First-principles data

Crystal	Symmetry	System	Method	Remark	Lowest plasmon energy for the most conductive or the average polarisation [eV]
tetragonal thulium tantalum germanide TmTaGe	P4/nmm	-	r2SCAN, for the best-conducting or the mean polarisation	above a zero of ε1 at 1.02 eV that is too damped to count	17.40
tetragonal holmium cobalt silicide HoCo2Si2	I4/mmm	-	r2SCAN+rVV10, for the best-conducting or the mean polarisation	above a zero of ε1 at 1.93 eV that is too damped to count	17.55
trigonal iron cobalt silicide Fe2Co3Si	P-3m1	-	r2SCAN, for the best-conducting or the mean polarisation	above a zero of ε1 at 1.13 eV that is too damped to count	18.23
hexagonal Hf-Ti compound HfTi3	P6_3/mmc	-	r2SCAN, for the best-conducting or the mean polarisation	above a zero of ε1 at 0.51 eV that is too damped to count	9.53
Ti5Te4	I4/m	-	r2SCAN, for the best-conducting or the mean polarisation	above a zero of ε1 at 0.27 eV that is too damped to count	17.83
SrZn2Sn2	P21/m	-	r2SCAN, for the best-conducting or the mean polarisation	above a zero of ε1 at 1.57 eV that is too damped to count	12.18
cubic Ni-Ga-Sn compound NiGaSn	F-43m	wavelength: 555, thickness: 200	PBEsol, for the best-conducting or the mean polarisation	above a zero of ε1 at 1.61 eV that is too damped to count	14.33
Na2Sr2Cd15	R-3m	-	r2SCAN, for the best-conducting or the mean polarisation	-	8.32
NiAs-type nickel bismuthide	-	-	r2SCAN, for the best-conducting or the mean polarisation	-	15.91
SrCaPt	P21/c	-	r2SCAN, for the best-conducting or the mean polarisation	above a zero of ε1 at 2.78 eV that is too damped to count	8.25
monoclinic Sc4SiTe3	P2/c	-	r2SCAN+rVV10, for the best-conducting or the mean polarisation	above a zero of ε1 at 1.15 eV that is too damped to count	16.83
monoclinic Nb6GeC3	P2_1/m	-	r2SCAN, for the best-conducting or the mean polarisation	above a zero of ε1 at 1.07 eV that is too damped to count	21.40
tetragonal Fe-Co compound Fe3Co	P4/mmm	-	r2SCAN, for the best-conducting or the mean polarisation	above a zero of ε1 at 2.07 eV that is too damped to count	7.05
orthorhombic copper manganese sulfide Cu2MnS3	Fdd2	-	r2SCAN, for the best-conducting or the mean polarisation	-	1.72
hexagonal Ti4AsN3	P6_3/mmc	-	r2SCAN, for the best-conducting or the mean polarisation	above a zero of ε1 at 0.65 eV that is too damped to count	16.13
tetragonal Ti-Ta-Mo compound TiTaMo	I4mm	-	r2SCAN+rVV10, for the best-conducting or the mean polarisation	above a zero of ε1 at 1.44 eV that is too damped to count	14.43
cubic Os-Sn compound Os3Sn7	Im-3m	-	r2SCAN, for the best-conducting or the mean polarisation	above a zero of ε1 at 1.46 eV that is too damped to count	16.95
CaMg4Zn	Pmma	-	r2SCAN, for the best-conducting or the mean polarisation	-	10.60
tetragonal strontium tantalum niobium oxide Sr2TaNb4O9	P4/mmm	-	r2SCAN+rVV10, for the best-conducting or the mean polarisation	above a zero of ε1 at 0.88 eV that is too damped to count	2.53
Ac2Hg5	Cmcm	-	r2SCAN, for the best-conducting or the mean polarisation	above a zero of ε1 at 6.98 eV that is too damped to count	9.07
orthorhombic samarium tantalum nitride SmTaN2	Pnma	-	r2SCAN, for the best-conducting or the mean polarisation	above a zero of ε1 at 2.41 eV that is too damped to count	3.13
orthorhombic Ca-Ni-Sn compound Ca3Ni2Sn7	Cmmm	wavelength: 2000, thickness: 10	r2SCAN+rVV10, for the best-conducting or the mean polarisation	above a zero of ε1 at 2.21 eV that is too damped to count	13.43
tetragonal lanthanum manganese silicide LaMnSi	P4/nmm	-	r2SCAN, for the best-conducting or the mean polarisation	above a zero of ε1 at 0.40 eV that is too damped to count	14.04
rhombohedral V-Fe compound V6Fe7	R-3m	-	r2SCAN, for the best-conducting or the mean polarisation	above a zero of ε1 at 0.55 eV that is too damped to count	10.41